{"formula": "intermediate in the aqueous cleavage of the Si-O bond of Si(OH)3-OPO(OH)2 (a cluster model of phosphosilicate glass) by OH⁻", "case": "3 further explicit waters, etchant at 1 mol/L, associative path; at this point: adduct", "xc": "ωB97M-V/SMD//B3LYP-D4", "Wiberg bond index (WBI) for the Si-O bond to the departing group": 0.45, "q_IAO(central Si) [e]": 1.87, "charge of the departing O atom in the intrinsic atomic orbital basis [e]": -0.99}
{"formula": "first transition state for Si–O bond cleavage in Si(OSiH3)(OH)2-OSiH3 (SiO2 cluster model) by NH3 in water", "case": "3 further explicit waters, etchant at 1 mol/L, associative path; at this point: Si-N forms", "xc": "ωB97M-V/SMD//B3LYP-D4", "Wiberg bond index (WBI) for the Si-O bond to the departing group": 0.65, "q_IAO(central Si) [e]": 1.89, "charge of the departing O atom in the intrinsic atomic orbital basis [e]": -1.02, "Wiberg bond order (WBO) of the forming silicon–nitrogen bond": 0.19}
{"formula": "intermediate in the aqueous cleavage of the Si-O bond of SiH(OH)2-OSiH3 (a cluster model of hydrogen silsesquioxane) by HF2⁻", "case": "3 further explicit waters, etchant at 1 mol/L, associative path; at this point: adduct", "xc": "ωB97M-V/SMD//B3LYP-D4", "Wiberg bond index (WBI) for the Si-O bond to the departing group": 0.52, "q_IAO(central Si) [e]": 1.68, "charge of the departing O atom in the intrinsic atomic orbital basis [e]": -1.02, "Si-F Wiberg bond order (new bond)": 0.46}
{"formula": "first intermediate in the aqueous cleavage of the Si-O bond of Si(OH)3-OZr(OH)3 (a cluster model of a silicate of Zr) by OH⁻", "case": "3 further explicit waters, etchant at 1 mol/L, associative path; at this point: adduct", "xc": "ωB97M-V/SMD//B3LYP-D4", "Wiberg bond index (WBI) for the Si-O bond to the departing group": 0.60, "q_IAO(central Si) [e]": 1.88, "charge of the departing O atom in the intrinsic atomic orbital basis [e]": -0.85}
{"formula": "intermediate in the aqueous cleavage of the Si-O bond of Si(CH3)(OH)2-OSiH3 (a cluster model of a low-k organosilicate) by NH3", "case": "3 further explicit waters, etchant at 1 mol/L, associative path; at this point: adduct", "xc": "ωB97M-V/SMD//B3LYP-D4", "Wiberg bond index (WBI) for the Si-O bond to the departing group": 0.56, "q_IAO(central Si) [e]": 1.75, "charge of the departing O atom in the intrinsic atomic orbital basis [e]": -1.02, "Si-N Wiberg bond order (new bond)": 0.39}
{"formula": "third transition state in the aqueous cleavage of the Si-O bond of Si(OSiH3)2(OH)-OSiH3 (a cluster model of SiO2) by acid hydrolysis with H3O⁺", "case": "3 further explicit waters, etchant at 1 mol/L, associative path; at this point: Si-O breaks and H transfer", "xc": "ωB97M-V/SMD//B3LYP-D4", "Wiberg bond index (WBI) for the Si-O bond to the departing group": 0.34, "q_IAO(central Si) [e]": 1.90, "charge of the departing O atom in the intrinsic atomic orbital basis [e]": -0.84}
{"formula": "second transition state in the aqueous cleavage of the Si-O bond of SiF3-OSi(NH2)3 (a cluster model of silicon oxynitride) by F⁻", "case": "3 further explicit waters, etchant at 1 mol/L, associative path; at this point: Si-O forms", "xc": "ωB97M-V/SMD//B3LYP-D4", "Wiberg bond index (WBI) for the Si-O bond to the departing group": 0.66, "q_IAO(central Si) [e]": 2.02, "charge of the departing O atom in the intrinsic atomic orbital basis [e]": -1.02, "Wiberg bond order (WBO) of the forming silicon–oxygen bond": 0.09}
{"formula": "Si(CH2SiH3)(OH)2-OSiH3 in water", "case": "starting structure, before any attack on the bond at the dash", "xc": "ωB97M-V/SMD//B3LYP-D4", "Wiberg bond index (WBI) for the Si-O bond to the departing group": 0.72, "q_IAO(central Si) [e]": 1.86, "charge of the departing O atom in the intrinsic atomic orbital basis [e]": -1.02, "highest occupied orbital eigenvalue εH [eV]": -10.760, "LUMO energy level (E_LUMO, potentially a diffuse state) [eV]": 0.750}
{"formula": "first intermediate in the aqueous cleavage of the Si-O bond of SiF3-OSi(OH)2F (a cluster model of SiO2) by water", "case": "3 further explicit waters, in pure water, associative path; at this point: adduct", "xc": "ωB97M-V/SMD//B3LYP-D4", "Wiberg bond index (WBI) for the Si-O bond to the departing group": 0.69, "q_IAO(central Si) [e]": 2.05, "charge of the departing O atom in the intrinsic atomic orbital basis [e]": -1.03}
{"formula": "the second transition state in the aqueous cleavage of the Si-O bond of Si(OH)2-O in the ring Si(OH)2O(SiH2O)4 (a cluster model of SiO2) by HF", "case": "3 further explicit waters, etchant at 1 mol/L, associative path; at this point: Si-O breaks and H transfer", "xc": "ωB97M-V/SMD//B3LYP-D4", "Wiberg bond index (WBI) for the Si-O bond to the departing group": 0.40, "q_IAO(central Si) [e]": 1.91, "charge of the departing O atom in the intrinsic atomic orbital basis [e]": -0.92}
{"formula": "fourth transition state in the aqueous cleavage of the Si-O bond of SiF3-OSiH3 (a cluster model of SiO2) by HF2⁻", "case": "3 further explicit waters, etchant at 1 mol/L, associative path; at this point: Si-O breaks", "xc": "ωB97M-V/SMD//B3LYP-D4", "Wiberg bond index (WBI) for the Si-O bond to the departing group": 0.04, "q_IAO(central Si) [e]": 2.08, "charge of the departing O atom in the intrinsic atomic orbital basis [e]": -0.89}
{"formula": "first transition state in the aqueous cleavage of the Si-O bond of Si(OSi(OH)3)(OH)2-OSi(OH)3 (a cluster model of SiO2) by OH⁻", "case": "3 further explicit waters, etchant at 1 mol/L, associative path; at this point: Si-O forms and H transfer", "xc": "ωB97M-V/SMD//B3LYP-D4", "Wiberg bond index (WBI) for the Si-O bond to the departing group": 0.68, "q_IAO(central Si) [e]": 1.88, "charge of the departing O atom in the intrinsic atomic orbital basis [e]": -1.03, "Wiberg bond order (WBO) of the forming silicon–oxygen bond": 0.38}
{"formula": "intermediate in the aqueous cleavage of the Si-O bond of Si(OH)3-OZr(OH)3 (a cluster model of a silicate of Zr) by HF", "case": "3 further explicit waters, etchant at 1 mol/L, associative path; at this point: adduct", "xc": "ωB97M-V/SMD//B3LYP-D4", "Wiberg bond index (WBI) for the Si-O bond to the departing group": 0.46, "q_IAO(central Si) [e]": 1.91, "charge of the departing O atom in the intrinsic atomic orbital basis [e]": -0.84, "Si-F Wiberg bond order (new bond)": 0.50}
{"formula": "intermediate in the aqueous cleavage of the Si-O bond of Si(CH3)2(CH2OC(O)(C(CH3)(=CH2)))-OCH2CH3 by OH⁻", "case": "3 further explicit waters, etchant at 1 mol/L, associative path; at this point: adduct", "xc": "ωB97M-V/SMD//B3LYP-D4", "Wiberg bond index (WBI) for the Si-O bond to the departing group": 0.50, "q_IAO(central Si) [e]": 1.50, "charge of the departing O atom in the intrinsic atomic orbital basis [e]": -0.74}
{"formula": "Si(OH)3-OSi(OSiH3)3 in water", "case": "starting structure, before any attack on the bond at the dash", "xc": "ωB97M-V/SMD//B3LYP-D4", "Wiberg bond index (WBI) for the Si-O bond to the departing group": 0.70, "q_IAO(central Si) [e]": 1.96, "charge of the departing O atom in the intrinsic atomic orbital basis [e]": -1.02, "highest occupied orbital eigenvalue εH [eV]": -11.056, "LUMO energy level (E_LUMO, potentially a diffuse state) [eV]": 0.584}
{"formula": "third transition state in the aqueous cleavage of the Si-O bond of Si(CH=CH2)(OH)2-OSiH3 (a cluster model of a low-k film or a silane's monolayer) by HF with H3O⁺", "case": "3 further explicit waters, etchant at 1 mol/L, its parts already together, associative path; at this point: Si-O breaks", "xc": "ωB97M-V/SMD//B3LYP-D4", "Wiberg bond index (WBI) for the Si-O bond to the departing group": 0.16, "q_IAO(central Si) [e]": 1.85, "charge of the departing O atom in the intrinsic atomic orbital basis [e]": -0.87}
{"formula": "first transition state in the aqueous cleavage of the Si-O bond of Si(OH)2-O in the ring Si(OH)2O(SiH2O)4 (a cluster model of SiO2) by H3PO4", "case": "3 further explicit waters, etchant at 1 mol/L, associative path; at this point: Si-O forms", "xc": "ωB97M-V/SMD//B3LYP-D4", "Wiberg bond index (WBI) for the Si-O bond to the departing group": 0.62, "q_IAO(central Si) [e]": 1.88, "charge of the departing O atom in the intrinsic atomic orbital basis [e]": -1.03, "Wiberg bond order (WBO) of the forming silicon–oxygen bond": 0.27}
{"formula": "1st TS for Si-O cleavage with HF2⁻(aq) as the etching species and the Si(OH)3-OSi(OH)3 cluster standing in for SiO2", "case": "6 further explicit waters, etchant at 1 mol/L, associative path; at this point: Si-F forms", "xc": "ωB97M-V/SMD//B3LYP-D4", "Wiberg bond index (WBI) for the Si-O bond to the departing group": 0.67, "q_IAO(central Si) [e]": 1.90, "charge of the departing O atom in the intrinsic atomic orbital basis [e]": -1.02, "Wiberg bond order (WBO) of the forming silicon–fluorine bond": 0.23}
{"formula": "the first transition state in the aqueous cleavage of the Si-O bond of Si(OH)2-O in the ring Si(OH)2O(SiH2O)4 (a cluster model of SiO2) by F⁻", "case": "3 further explicit waters, etchant at 1 mol/L, associative path; at this point: Si-F forms", "xc": "ωB97M-V/SMD//B3LYP-D4", "Wiberg bond index (WBI) for the Si-O bond to the departing group": 0.66, "q_IAO(central Si) [e]": 1.90, "charge of the departing O atom in the intrinsic atomic orbital basis [e]": -1.01, "Wiberg bond order (WBO) of the forming silicon–fluorine bond": 0.23}
{"formula": "fourth transition state in the aqueous cleavage of the Si-O bond of Si(OH)2F-OSi(OH)3 (a cluster model of SiO2) by water (helped by H2SO4)", "case": "3 further explicit waters, etchant at 1 mol/L, its parts already together, associative path; at this point: Si-O breaks", "xc": "ωB97M-V/SMD//B3LYP-D4", "Wiberg bond index (WBI) for the Si-O bond to the departing group": 0.22, "q_IAO(central Si) [e]": 1.97, "charge of the departing O atom in the intrinsic atomic orbital basis [e]": -0.87}
{"formula": "second transition state in the aqueous cleavage of the Si-O bond of Si(CH3)(OH)2-OSiH3 (a cluster model of a low-k organosilicate) by H2SO4", "case": "3 further explicit waters, etchant at 1 mol/L, its parts already together, associative path; at this point: Si-O breaks and H transfer", "xc": "ωB97M-V/SMD//B3LYP-D4", "Wiberg bond index (WBI) for the Si-O bond to the departing group": 0.45, "q_IAO(central Si) [e]": 1.76, "charge of the departing O atom in the intrinsic atomic orbital basis [e]": -0.92}
{"formula": "second transition state in the aqueous cleavage of the Si-O bond of Si(OH)3-OAl(OH)3⁻ (a cluster model of a silicate of Al) by acid hydrolysis with H3O⁺", "case": "3 further explicit waters, etchant at 1 mol/L, associative path; at this point: 2 H transfers", "xc": "ωB97M-V/SMD//B3LYP-D4", "Wiberg bond index (WBI) for the Si-O bond to the departing group": 0.36, "q_IAO(central Si) [e]": 1.88, "charge of the departing O atom in the intrinsic atomic orbital basis [e]": -0.87}
{"formula": "second transition state for hydrolysis of the Si–O bond in the SiO2 cluster model Si(OSiH3)2(OH)-OSiH3 in water", "case": "3 further explicit waters, in pure water, associative path; at this point: H transfer", "xc": "ωB97M-V/SMD//B3LYP-D4", "Wiberg bond index (WBI) for the Si-O bond to the departing group": 0.54, "q_IAO(central Si) [e]": 1.87, "charge of the departing O atom in the intrinsic atomic orbital basis [e]": -1.01}
{"formula": "first intermediate in the aqueous cleavage of the Si-O bond of Si(OSiH3)2(SiH3)-OSiH3 (a cluster model of silicon's native oxide) by HF with H3O⁺", "case": "3 further explicit waters, etchant at 1 mol/L, its parts already together, associative path; at this point: adduct", "xc": "ωB97M-V/SMD//B3LYP-D4", "Wiberg bond index (WBI) for the Si-O bond to the departing group": 0.67, "q_IAO(central Si) [e]": 1.52, "charge of the departing O atom in the intrinsic atomic orbital basis [e]": -0.98, "Si-F Wiberg bond order (new bond)": 0.52}
{"formula": "first transition state in the aqueous cleavage of the Si-O bond of Si(OH)F2-OSi(OH)3 (a cluster model of SiO2) by HF2⁻ with NH4⁺", "case": "3 further explicit waters, etchant at 1 mol/L, its parts already together, associative path; at this point: Si-F forms", "xc": "ωB97M-V/SMD//B3LYP-D4", "Wiberg bond index (WBI) for the Si-O bond to the departing group": 0.75, "q_IAO(central Si) [e]": 2.02, "charge of the departing O atom in the intrinsic atomic orbital basis [e]": -1.02, "Wiberg bond order (WBO) of the forming silicon–fluorine bond": 0.20}
{"formula": "second intermediate in the aqueous cleavage of the Si-O bond of Si(OH)3-OSiH3 (a cluster model of SiO2) by water (helped by H2PO4⁻)", "case": "3 further explicit waters, etchant at 1 mol/L, associative path; at this point: adduct", "xc": "ωB97M-V/SMD//B3LYP-D4", "Wiberg bond index (WBI) for the Si-O bond to the departing group": 0.53, "q_IAO(central Si) [e]": 1.86, "charge of the departing O atom in the intrinsic atomic orbital basis [e]": -1.02}
{"formula": "the fourth transition state in the aqueous cleavage of the Si-O bond of SiF3-OAs(OH)2 (a cluster model of arsenic-doped oxide) by HF2⁻", "case": "3 further explicit waters, etchant at 1 mol/L, associative path; at this point: Si-F forms and H transfer", "xc": "ωB97M-V/SMD//B3LYP-D4", "Wiberg bond index (WBI) for the Si-O bond to the departing group": 0.66, "q_IAO(central Si) [e]": 2.00, "charge of the departing O atom in the intrinsic atomic orbital basis [e]": -0.97, "Wiberg bond order (WBO) of the forming silicon–fluorine bond": 0.10}
{"formula": "the second intermediate in the aqueous cleavage of the Si-O bond of Si(OPO(OH)2)(OSiH3)2-OSiH3 (a cluster model of SiO2) by HF", "case": "3 further explicit waters, etchant at 1 mol/L, associative path; at this point: adduct", "xc": "ωB97M-V/SMD//B3LYP-D4", "Wiberg bond index (WBI) for the Si-O bond to the departing group": 0.40, "q_IAO(central Si) [e]": 1.92, "charge of the departing O atom in the intrinsic atomic orbital basis [e]": -0.85, "Si-F Wiberg bond order (new bond)": 0.49}
{"formula": "intermediate in the aqueous cleavage of the Si-O bond of Si(OH)-O at a corner of the prism Si6O9, on the edge between its two triangles, whose other corners bear H (a cluster model of SiO2) by OH⁻", "case": "3 further explicit waters, etchant at 1 mol/L, associative path; at this point: adduct", "xc": "ωB97M-V/SMD//B3LYP-D4", "Wiberg bond index (WBI) for the Si-O bond to the departing group": 0.62, "q_IAO(central Si) [e]": 1.86, "charge of the departing O atom in the intrinsic atomic orbital basis [e]": -1.01}
{"formula": "first intermediate in the aqueous cleavage of the Si-O bond of Si(OSiH3)F2-OSiH3 (a cluster model of SiO2) by water (helped by ethylenediamine)", "case": "3 further explicit waters, etchant at 1 mol/L, associative path; at this point: adduct", "xc": "ωB97M-V/SMD//B3LYP-D4", "Wiberg bond index (WBI) for the Si-O bond to the departing group": 0.70, "q_IAO(central Si) [e]": 1.97, "charge of the departing O atom in the intrinsic atomic orbital basis [e]": -1.02}
{"formula": "second intermediate along the reaction coordinate for Si–O cleavage by HF2⁻ in water (SiO2 modeled as a SiF3-OSi(OH)F2 cluster)", "case": "3 further explicit waters, etchant at 1 mol/L, associative path; at this point: adduct", "xc": "ωB97M-V/SMD//B3LYP-D4", "Wiberg bond index (WBI) for the Si-O bond to the departing group": 0.52, "q_IAO(central Si) [e]": 1.99, "charge of the departing O atom in the intrinsic atomic orbital basis [e]": -1.04}
{"formula": "second transition state in the aqueous cleavage of the Si-O bond of Si(OSi(OH)3)(OH)2-OSi(OH)3 (a cluster model of SiO2) by HF", "case": "3 further explicit waters, etchant at 1 mol/L, associative path; at this point: H transfer", "xc": "ωB97M-V/SMD//B3LYP-D4", "Wiberg bond index (WBI) for the Si-O bond to the departing group": 0.41, "q_IAO(central Si) [e]": 1.93, "charge of the departing O atom in the intrinsic atomic orbital basis [e]": -0.94}